Relaxed structures from a DFT study of one F atom on free-standing pristine hexagonal bilayer SiO2

They can include metastable forms, forms that only their symmetry keeps from distorting, and reference structures, such as a clean host or a free molecule. Many lattices were held, and may come from another functional. Learned potentials proposed many of the starting structures, and made any amorphous part.

A sheet (1 F, 56 O and 28 Si atoms, net moment 1 μB), relaxed in r2SCAN+rVV10:
85
Lattice="13.1536 4.5565 0 -10.5229 9.1131 0 0 0 18" pbc="T T F"
O 3.93 2.301 6.828
O -6.597 6.807 6.83
O -1.339 2.308 6.868
O 1.293 2.259 6.854
O -5.235 4.557 6.865
O 0.021 4.558 6.864
O 5.286 4.554 6.863
O 10.55 4.56 6.874
O -1.341 6.81 6.859
O 3.924 6.805 6.862
O 9.185 6.807 6.872
O -3.97 6.866 6.86
O 1.291 6.861 6.859
O 6.554 6.862 6.865
O -7.872 9.113 6.861
O -2.603 9.118 6.862
O 2.655 9.11 6.867
O -3.963 11.366 6.862
O -1.332 11.423 6.87
O 1.294 11.364 6.868
O 3.922 11.412 6.857
Si 2.627 1.525 7.374
Si -0.007 3.039 7.401
Si 5.253 3.032 7.388
Si -5.271 6.079 7.389
Si -0.01 6.078 7.396
Si 5.255 6.073 7.398
Si 10.518 6.078 7.409
Si -7.897 7.588 7.375
Si -2.638 7.598 7.396
Si 2.623 7.59 7.398
Si 7.884 7.595 7.402
Si -2.632 10.636 7.4
Si 2.623 10.63 7.402
Si -0.001 12.154 7.409
O 2.666 1.558 8.986
O -0.002 3.044 9.012
O 5.237 3.019 9.003
O -5.283 6.089 9.004
O -0.016 6.085 9.008
O 5.253 6.066 9.011
O 10.514 6.086 9.021
O -7.857 7.557 8.987
O -2.645 7.6 9.009
O 2.621 7.58 9.01
O 7.875 7.6 9.015
O -2.636 10.637 9.012
O 2.628 10.623 9.014
O 0.001 12.152 9.021
F -9.888 9.108 10.117
Si 2.593 1.563 10.583
Si -0.018 3.048 10.624
Si 5.245 3.016 10.616
Si -5.279 6.092 10.617
Si -0.021 6.08 10.621
Si 5.246 6.061 10.624
Si 10.517 6.083 10.635
Si -7.93 7.549 10.584
Si -2.644 7.603 10.621
Si 2.615 7.581 10.623
Si 7.872 7.599 10.627
Si -2.632 10.64 10.625
Si 2.615 10.617 10.626
Si 0.005 12.158 10.635
O 5.133 4.536 11.147
O -8.061 9.113 11.133
O 7.757 9.128 11.148
O 3.991 2.136 11.152
O -1.281 2.214 11.171
O 1.383 2.441 11.162
O 6.613 2.358 11.154
O -0.136 4.566 11.153
O 10.427 4.564 11.167
O 1.349 6.738 11.157
O 6.609 6.743 11.157
O -3.914 6.76 11.152
O -1.282 6.93 11.156
O 3.978 6.903 11.158
O 9.24 6.927 11.159
O -6.532 6.974 11.152
O -2.733 9.121 11.157
O 2.507 9.097 11.154
O 4.017 11.225 11.163
O -1.276 11.325 11.16
O 1.355 11.458 11.172

A sheet (1 F, 56 O and 28 Si atoms, net moment 1 μB), relaxed in r2SCAN+rVV10:
85
Lattice="13.1536 4.5565 0 -10.5229 9.1131 0 0 0 18" pbc="T T F"
O -1.322 2.249 5.713
O 1.365 2.328 5.714
O 6.607 2.327 5.825
O -0.078 4.557 5.76
O 5.194 4.553 5.826
O -3.914 6.787 5.828
O 6.592 6.788 5.821
O -6.544 6.895 5.82
O 3.966 6.881 5.823
O 9.219 6.88 5.84
O -2.68 9.116 5.828
O 2.556 9.109 5.825
O 7.83 9.12 5.822
O -1.287 11.349 5.822
O 3.975 11.33 5.821
O 1.347 11.449 5.823
O 3.978 2.211 5.873
O 10.466 4.566 5.853
O 1.339 6.769 5.859
O -1.282 6.884 5.861
O -7.964 9.114 5.872
Si -0.001 3.017 6.211
Si 2.611 1.528 6.376
Si 5.269 3.038 6.371
Si -0.005 6.049 6.378
Si -5.261 6.081 6.361
Si 5.252 6.073 6.361
Si 10.527 6.094 6.353
Si -7.896 7.582 6.366
Si -2.631 7.599 6.37
Si 2.626 7.593 6.366
Si 7.875 7.601 6.358
Si -2.627 10.635 6.364
Si 2.626 10.629 6.36
Si 0.001 12.152 6.363
O 0.098 2.868 7.862
O 2.491 1.61 7.987
O 5.288 3.048 7.979
O -0.008 5.958 7.988
O -5.262 6.083 7.974
O 5.257 6.072 7.974
O 10.617 6.161 7.964
O -7.892 7.556 7.974
O -2.644 7.608 7.98
O 2.646 7.607 7.975
O 7.866 7.608 7.968
O -2.627 10.637 7.977
O 2.628 10.632 7.974
O -0.002 12.135 7.972
Si 2.586 1.546 9.607
Si 5.264 3.038 9.59
Si 0.001 6.034 9.603
Si -5.26 6.081 9.589
Si 5.261 6.075 9.589
Si 10.561 6.108 9.581
Si -7.893 7.59 9.585
Si -2.627 7.596 9.591
Si 2.631 7.597 9.587
Si 7.89 7.598 9.579
Si -2.626 10.637 9.592
Si 2.628 10.634 9.588
Si 0.003 12.16 9.583
O 3.903 2.34 10.09
O -5.193 4.559 10.119
O 5.328 4.556 10.128
O 10.611 4.575 10.08
O -6.608 6.783 10.128
O -1.35 6.761 10.104
O 3.913 6.779 10.124
O 9.181 6.779 10.081
O -3.979 6.9 10.126
O 1.276 6.893 10.093
O 6.546 6.89 10.121
O -7.825 9.12 10.075
O -2.544 9.117 10.126
O 2.693 9.115 10.125
O -3.983 11.325 10.128
O 1.28 11.338 10.123
O -1.352 11.472 10.124
O 3.911 11.45 10.125
O -1.363 2.36 10.206
O 0.09 4.569 10.235
O 1.297 2.2 10.288
Si -0.001 3.041 10.707
F -0.045 3.046 12.288

A sheet (1 F, 56 O and 28 Si atoms, net moment 0.7 μB), relaxed in r2SCAN+rVV10:
85
Lattice="13.1536 4.5565 0 -10.5229 9.1131 0 0 0 18" pbc="T T F"
O 1.295 2.238 6.844
O -1.346 2.323 6.847
O -6.603 6.791 6.843
O 9.181 6.794 6.843
O -1.338 11.432 6.848
O 1.288 11.351 6.844
O 3.929 11.426 6.847
O 3.92 2.32 6.851
O 0.051 4.548 6.861
O -5.21 4.558 6.853
O 5.31 4.558 6.854
O 10.553 4.558 6.854
O -1.343 6.784 6.85
O 3.916 6.794 6.851
O -3.973 6.881 6.852
O 1.286 6.878 6.85
O 6.548 6.883 6.853
O -7.833 9.111 6.856
O -2.578 9.112 6.852
O 2.673 9.12 6.86
O -3.971 11.349 6.852
Si 2.627 1.514 7.388
Si -0.001 3.022 7.385
Si 5.259 3.037 7.386
Si -5.265 6.078 7.386
Si -0.001 6.07 7.387
Si 5.257 6.079 7.386
Si 10.52 6.076 7.389
Si -7.893 7.593 7.391
Si -2.631 7.593 7.386
Si 2.625 7.598 7.387
Si 7.893 7.594 7.385
Si -2.628 10.633 7.385
Si 2.63 10.646 7.385
Si 0.002 12.155 7.387
O 2.645 1.536 9
O 0.002 3.025 8.999
O 5.262 3.04 8.999
O -5.261 6.078 8.999
O -0.001 6.077 8.999
O 5.254 6.081 8.999
O 10.491 6.103 8.998
O -7.858 7.568 9
O -2.626 7.593 8.999
O 2.625 7.592 8.999
O 7.89 7.594 8.999
O -2.632 10.632 8.998
O 2.626 10.639 8.999
O -0.018 12.13 8.998
F 2.631 13.64 8.996
Si 2.629 1.515 10.61
Si 0 3.023 10.612
Si 5.259 3.038 10.611
Si -5.264 6.078 10.611
Si -0.001 6.07 10.61
Si 5.258 6.08 10.611
Si 10.521 6.076 10.607
Si -7.892 7.594 10.608
Si -2.629 7.594 10.611
Si 2.626 7.599 10.611
Si 7.894 7.595 10.611
Si -2.628 10.635 10.611
Si 2.63 10.647 10.612
Si 0.003 12.156 10.608
O 3.939 2.289 11.15
O 0.015 4.549 11.138
O -5.246 4.558 11.146
O 5.27 4.56 11.146
O 10.52 4.559 11.143
O -3.953 6.85 11.146
O -1.323 6.818 11.148
O 1.306 6.846 11.149
O 3.936 6.83 11.149
O 6.567 6.851 11.146
O -7.867 9.111 11.145
O -2.614 9.114 11.145
O 2.636 9.121 11.139
O -3.951 11.384 11.146
O -1.319 11.403 11.15
O -1.328 2.292 11.152
O 1.313 2.268 11.155
O -6.583 6.823 11.157
O 9.199 6.825 11.155
O 1.307 11.384 11.154
O 3.946 11.396 11.152

A sheet (1 F, 56 O and 28 Si atoms, net moment 1 μB), relaxed in r2SCAN+rVV10:
85
Lattice="13.1536 4.5565 0 -10.5229 9.1131 0 0 0 18" pbc="T T F"
O -1.3 2.216 6.734
O 3.961 2.24 6.732
O 1.331 2.293 6.734
O 6.59 2.296 6.738
O -0.042 4.531 6.737
O 5.218 4.549 6.731
O 10.457 4.535 6.746
O -3.913 6.769 6.738
O 6.6 6.786 6.729
O -6.547 6.859 6.728
O -1.281 6.855 6.736
O 9.228 6.86 6.73
O -7.922 9.102 6.747
O -2.682 9.088 6.74
O 7.847 9.101 6.736
O -1.305 11.324 6.731
O 1.347 6.778 6.773
O 3.969 6.871 6.771
O 2.583 9.104 6.755
O 1.327 11.424 6.77
O 3.973 11.352 6.77
Si 2.629 1.51 7.274
Si -0.007 3.01 7.273
Si 5.257 3.029 7.267
Si 0.003 6.047 7.278
Si -5.258 6.062 7.272
Si 5.268 6.065 7.274
Si 10.516 6.056 7.273
Si -7.873 7.587 7.285
Si -2.622 7.569 7.272
Si 2.631 7.59 7.308
Si 7.893 7.582 7.267
Si -2.642 10.607 7.273
Si 2.629 10.625 7.282
Si -0.026 12.133 7.286
O 2.64 1.528 8.885
O -0.012 3.01 8.886
O 5.262 3.038 8.881
O -0.009 6.031 8.891
O -5.258 6.071 8.886
O 5.288 6.057 8.887
O 10.503 6.065 8.884
O -7.816 7.586 8.899
O -2.612 7.562 8.885
O 2.631 7.601 8.925
O 7.89 7.586 8.88
O -2.649 10.601 8.888
O 2.629 10.575 8.902
O -0.089 12.123 8.899
F 2.62 13.047 9.568
Si 2.626 11.54 10.187
Si 2.638 1.536 10.495
Si -0.016 2.982 10.497
Si 5.258 3.037 10.493
Si -0.011 6.018 10.501
Si -5.243 6.061 10.499
Si 5.306 6.058 10.496
Si 10.5 6.063 10.495
Si 2.637 7.524 10.534
Si -7.808 7.626 10.515
Si -2.614 7.558 10.497
Si 7.9 7.599 10.492
Si -2.67 10.584 10.501
Si -0.102 12.153 10.515
O -1.31 2.199 11.04
O 1.302 2.24 11.041
O 3.908 2.362 11.035
O -0.039 4.503 11.039
O 5.326 4.548 11.04
O 10.372 4.556 11.042
O 1.324 6.75 11.04
O -3.907 6.772 11.036
O -1.291 6.823 11.044
O 3.984 6.811 11.039
O 6.605 6.822 11.042
O 9.234 6.893 11.035
O -7.776 9.142 11.043
O -2.653 9.07 11.038
O 7.862 9.108 11.036
O -3.994 11.325 11.032
O 1.264 11.445 11.035
O 3.989 11.457 11.035
O -6.526 6.844 11.071
O -1.37 11.346 11.07
O 2.619 9.004 11.272

A sheet (1 F, 56 O and 28 Si atoms, net moment 1 μB), relaxed in r2SCAN+rVV10:
85
Lattice="13.1536 4.5565 0 -10.5229 9.1131 0 0 0 18" pbc="T T F"
O -1.315 2.28 6.848
O 1.314 2.285 6.847
O 3.94 2.276 6.848
O -6.557 6.847 6.834
O 1.324 6.838 6.843
O 9.213 6.842 6.848
O 3.959 6.87 6.844
O -1.327 11.39 6.832
O 1.295 11.396 6.83
O 3.974 11.376 6.831
O 6.569 2.293 6.853
O -0.003 4.562 6.855
O 5.234 4.565 6.853
O 10.508 4.558 6.867
O -3.929 6.819 6.852
O 6.585 6.825 6.853
O -1.301 6.856 6.852
O -7.895 9.112 6.866
O -2.65 9.118 6.853
O 2.616 9.136 6.905
O 7.883 9.112 6.854
Si 2.629 10.681 7.345
Si 2.623 1.52 7.39
Si -0.002 3.04 7.388
Si 5.248 3.044 7.387
Si -5.255 6.076 7.387
Si 0.006 6.082 7.387
Si 5.26 6.084 7.387
Si 10.525 6.08 7.39
Si -7.874 7.592 7.391
Si -2.627 7.599 7.388
Si 2.632 7.598 7.391
Si 7.896 7.593 7.388
Si -2.641 10.639 7.386
Si -0.019 12.151 7.391
O 2.629 1.533 9
O -0.002 3.045 9
O 5.248 3.048 9
O -5.256 6.078 9
O 0.017 6.09 9
O 5.249 6.09 9
O 10.519 6.092 9.001
O -7.83 7.537 9
O -2.623 7.598 9
O 2.633 7.58 9
O 7.894 7.591 9.001
O -2.64 10.639 8.999
O 2.629 10.693 9
O -0.066 12.094 9
F 2.625 12.796 9.003
Si 2.622 1.521 10.61
Si -0.002 3.04 10.613
Si 5.248 3.045 10.612
Si -5.254 6.076 10.614
Si 0.007 6.082 10.613
Si 5.26 6.085 10.614
Si 10.525 6.079 10.611
Si -7.874 7.592 10.609
Si -2.626 7.6 10.612
Si 2.633 7.598 10.609
Si 7.896 7.594 10.613
Si -2.642 10.64 10.613
Si -0.019 12.151 10.608
Si 2.629 10.681 10.655
O 6.563 2.284 11.146
O -5.259 4.556 11.147
O 0.008 4.563 11.145
O 5.245 4.566 11.147
O 10.519 4.557 11.133
O -3.934 6.829 11.148
O -1.306 6.847 11.147
O 6.579 6.835 11.148
O -7.885 9.112 11.134
O -2.638 9.119 11.146
O 2.627 9.137 11.095
O -1.32 2.289 11.153
O 1.308 2.276 11.153
O 3.934 2.286 11.151
O -6.561 6.839 11.166
O 1.32 6.848 11.157
O 9.208 6.833 11.153
O 3.954 6.861 11.157
O -1.333 11.4 11.166
O 1.29 11.386 11.17
O 3.97 11.384 11.17
